1. Pt [Fm-3m], Br hopping between interstitial positions, at the highest saddle for diffusion in three dimensions, Br next to 8 Pt, host Pt displaced off the lattice sites: r2SCAN (remark: run without spin, though r2SCAN would give the crystal moments) lower vibrational energy ħω of Br perpendicular to the migration path (host atoms fixed) 26 meV, higher vibrational energy ħω of Br perpendicular to the migration path (host atoms fixed) 40 meV
2. reaction Ru(CH2CHCHCH2)(PhEt)* + O* → Ru(PhEt)* + CH2CHCHCH2O* on Ru(10-11), PhEt: ethylbenzene: r2SCAN+rVV10//rev-vdW-DF2 (remark: this method puts whole depositions too far uphill; an adsorbate's ring lies on the surface, and has nearly left its metal) reaction energy E_rxn, non-interacting separate adsorbates 0.78 eV
3. reaction H2O2* → 2 OH* on Ir(111) precovered with 1.9 (MeCp) per nm², 1.61 nm² cell: harmonic transition-state theory on RPBE//rev-vdW-DF2 (remark: any barrier to entering the layer is left out; no saddle was found on the path) log10(reaction probability per collision from the gas) at 300 °C, site blocking by the layer ignored -3.2
4. InAl3As4 [P-43m], interstitial Ar, an ordered alloy: DD-RSH-CAM nearest-neighbour Ar–Al distance, charge state +2 2.57 Å, nearest-neighbour Ar–Al distance, charge state 0 2.64 Å
5. GaN constrained to the flat-layered hexagonal structure and containing 18.8% Ca on a cation basis plus compensating V_N on 6.25% of the N sublattice, stress-free, one quasi-random Ga39Ca9N45 cell: r2SCAN (remark: not checked against measurements) total energy relative to the wurtzite structure 301.5 meV per formula unit
6. wurtzite AlN, Ga_Al-N_i complex, charge -3, atom: Ga with 4 N at 1.93 to 1.97 Å, part of the defect: r2SCAN ΔSCF (remark: such values missed their lab check, which had only other elements) Ga 2p BE shift referenced to the gallium-on-aluminum defect with charge 0 -1.48 eV, initial-state component of the Ga 2p XPS chemical shift, referenced to gallium substituting for aluminum in the 0 charge state -1.44 eV, final-state component of the Ga 2p CLS (vs. Ga_Al with q = 0) -0.04 eV
7. H/Si0.5Ge0.5(100)-(2×1) with two H per dimer, one on each atom, C atom (in CH3; bonded to 3 H, and to Si of the surface) of reacted ZnMe2 (split into CH3Zn (on Ge) and CH3 (on Si)), coverage 0.82 per nm²: PBEsol ΔSCF on r2SCAN+rVV10 geometries (remark: its lab check passed, but had no case like this; one random arrangement of the alloy; other products may be lower) C 1s BE (vs. E_vac of the adsorbate-free surface, one-point calibration to experiment) 288.94 eV
8. Hf(NMe2)4 adsorbed on GaN(10-10), with one F on each top Ga and one H on each top N, coverage 1.01 per nm², intact: r2SCAN+rVV10 (remark: not checked against measurements; at best metastable, as a reacted form is lower in r2SCAN+rVV10) ΔE_ads (negative means binding) -1.74 eV
9. a single Cr adatom at a B step (with a triangular microfacet) of Ag(111): PBEsol E(step foot) − E(terrace) -0.659 eV
10. N dangling bond (backed by two Si) with added OH near the interface of Si4O5N2 on Si(001), 4.5 Å into the amorphous Si4O5N2 from interface 2: HSE06 (remark: one site in one model; shallow levels aren't counted; a lower structure may be missing) stable charge state throughout the Si band gap 0.00 e
11. unsupported (101) nanosheet comprising 8 cationic layers of orthorhombic Pca21-Hf0.5Zr0.5O2, polar axis c, Hf and Zr in alternate planes, with 4 H2O taken up on each face and 1 × (H⁺ taken off on the positive face and H⁺ added on the negative face) per 37 Å² cell: one-shot HSE06 on r2SCAN+rVV10 orbitals and geometries (remark: not checked against measurements; the bare film is only metastable) reaction energy ΔE_rxn for H2O uptake (per cell, bare-film reference, negative if downhill) -9.581 eV
12. Si [Fd-3m], (111) cleavage through a layer of interstitial Ni, 1.95 Ni per nm² or 1 per 4 primitive cells of the plane, neutral cell, cut between atomic planes 2.36 Å apart, with Ni on the relaxed surface after cleaving: r2SCAN net Bader charge of nickel -0.39 e, minimum Ni-Si distance 2.243 Å, Ni height above the topmost host atom -2.30 Å
13. melt-quenched amorphous InGaZnO4 (quench rate 3 K/ps), O atom (bonded to 1 Ga and 2 Zn; 3.75 Å from the defect) at an O vacancy (charge +2; the missing O was bonded to 1 In and 1 Ga; nearest metals In at 2.3 Å, Zn at 2.9 Å, Ga at 3.1 Å, In at 3.2 Å and In at 3.3 Å): r2SCAN (remark: not checked against measurements; a learned potential made the glass; includes a lasting rearrangement of the glass; without the cell's charged background, about 0.2 eV higher per unit of positive charge; with the core hole its sign may differ) O 1s XPS binding energy shift (initial-state approximation) referenced to the mean of all O sites in the defect-free film 0.20 eV, initial-state chemical shift of the O 1s XPS binding energy from the same atom's defect-free value 0.06 eV
14. amorphous In-Zn oxide (In:Zn = 1:2), In atom (bonded to 6 O at 2.06 to 2.22 Å), defect-free, quenched sample 5: r2SCAN (remark: such values missed their lab check, which had only other elements; a learned potential made the glass) ¹¹⁵In quadrupolar coupling constant C_Q -158 MHz, η (EFG) 0.36
15. La_Si in the a-HfO2/a-SiO2 stack between TiN(001) contacts with 1.7 excess O per nm², 9.6 Å from the electrode's outer plane at interface 2 (with the amorphous SiO2) and 1.2 Å from the boundary between the oxides, in the amorphous SiO2, at a site bonded to 4 O, 8.6×10¹³ per cm²: LAK (remark: one site in one model; the defect moves or rebonds away from this site; includes a wider rearrangement of the stack; a lone defect's would differ; not checked against measurements) formation energy at the electrode's Fermi level (against double hcp La and Si) -2.46 eV
16. gas-phase protolysis MoHCp(CO)3 + N2H4 → Mo(NH2NH)Cp(CO)3 + H2: ωB97M-V//ωB97X-D3(BJ) (remark: this method missed its lab check on transition metals' reaction enthalpies) H(products) − H(reactants) at 298 K 79.2 kJ/mol, ΔG_rxn (100 °C, 1 bar) 96.3 kJ/mol, ΔG_rxn (200 °C, 1 bar) 100.5 kJ/mol, ΔG_rxn (300 °C, 1 bar) 104.3 kJ/mol, ΔG_rxn (400 °C, 1 bar) 107.9 kJ/mol
17. gaseous SnCl4(NMe3), name: tetrachloro(trimethylamine)tin: G0W0@ωB97X-D3(BJ)//ωB97X-D3(BJ) (remark: not checked against measurements) E_B of occupied level 8 (numbered from the HOMO, degenerate levels grouped) 14.2 eV, E_B of occupied level 9 (numbered from the HOMO, degenerate levels grouped) 14.5 eV, E_B of occupied level 10 (numbered from the HOMO, degenerate levels grouped) 15.4 eV, E_B of occupied level 11 (numbered from the HOMO, degenerate levels grouped) 16.4 eV, E_B of occupied level 12 (numbered from the HOMO, degenerate levels grouped) 17.2 eV, E_B of occupied level 13 (numbered from the HOMO, degenerate levels grouped) 18.1 eV
18. amorphous In-Ga mixed oxide with a molar In-to-Ga ratio of 1:1, O atom (bonded to 3 In; to 4 In without the defect; 1.53 Å from the defect) at an O vacancy holding one H (charge -1; as H on metal; the missing O was bonded to 3 In and 1 Ga; nearest metals Ga at 1.9 Å, In at 2.4 Å, In at 2.6 Å, In at 2.7 Å and In at 3.1 Å): HSE06 on r2SCAN geometries (remark: such values missed their lab check; a learned potential made the glass; it may ionize in a larger cell; metals trap two of the electrons, and in HSE06 such forms are almost never as stable as charge +1; includes a lasting rearrangement of the glass) ¹⁷O quadrupole coupling constant (C_Q) 5.04 MHz
19. α-Al2O3 [R-3c], C_Al: DD-RSH-CAM (remark: the host's gap may be too wide; this method missed its lab check) (0/-) acceptor level above the valence band 6.44 eV, (0/-) acceptor level below the conduction band 3.55 eV
20. molybdenum at the coincidence-lattice interface between Ru(0001) and the N-terminated (0001) face of WC-type TaN, one solute atom per 1.01 nm², matched at 16:13 surface cells, rotated by 13.9°, TaN strained by 2.2% and 2.2%: r2SCAN (remark: not checked against measurements; an idealized interface, with no sites tried inside the TaN; the fracture surfaces are metastable) ΔE_seg (free surface) for a solute moving from a bulk Ru substitutional site onto the TaN fracture surface, negative if bound -0.61 eV
21. interstitial oxygen near the interface between amorphous HfO2 and the underlying amorphous InGaZn4O7, 2.4 Å into the amorphous HfO2 from interface 1, bonded to 3 Hf + 1 O at charge +2, bonded to 4 Hf at charge -2, Fermi level at the VBM of amorphous InGaZn4O7, against O2 molecules: r2SCAN (remark: one site in one model; its depth differs with its charge; not checked against measurements) E_form(q = +1) 0.78 eV
22. Al(acac) adsorbed on Al-terminated Ni2Al3(10-11), acac: acetylacetonate: rev-vdW-DF2 q_Bader(ads) -1.62 e, ΔΦ upon adsorption (1 adsorbate per 1.21 nm²) -0.23 eV, highest harmonic vibrational frequency of the adsorbate 3060 cm^-1
23. thermal atomic layer deposition of IrSi on the silicon-terminated (011) surface of IrSi (lattice parameters b < a < c) from Ir(Me-amd)(CO)2 followed by SiH2Cl2, doses: 10 Pa for 2 s then 100 Pa for 10 s, with 5 s purges, Me-amd: N,N'-dimethylacetamidinate: a mean-field microkinetic model on RPBE//rev-vdW-DF2 (worse than guessing on published processes) (remark: this model missed its lab check; growth from the precursor alone may be false; the precursor already loosens a ligand as it lands; the model has no sink for the precursor's carbon, so any that stays limits growth; no growth of IrSi; that may be false, as this functional puts deposition too far uphill) net growth per cycle (GPC) of Ir at 100 °C 0.00 atoms/nm², net growth per cycle (GPC) of Si at 100 °C 0.00 atoms/nm²
24. gaseous RhH(GeH3)(acac), acac: acetylacetonate: ωB97X-D3(BJ) (remark: a species has a lower, rearranged form) total dipole moment 3.06 D